Simulation summary

* orthorhombic TiIrO₄ (titanium iridium oxide) (Cmmm, orthorhombic), N-on-O substitution (next to 1 Ir and 2 Ti), on 1 of 16 sublattice sites: PBE (remark: doubtful: it includes the strain energy of another functional's geometry) substitution energy E_sub 3.1 eV
* monoclinic Ga-Al compound Ga₂Al₃ (C2/m, monoclinic), Li-on-Ga substitution, on 1 of 12 sublattice sites: r²SCAN+D3(BJ)-ATM (remark: doubtful: it includes the strain energy of another functional's geometry) substitution energy E_sub -0.7 eV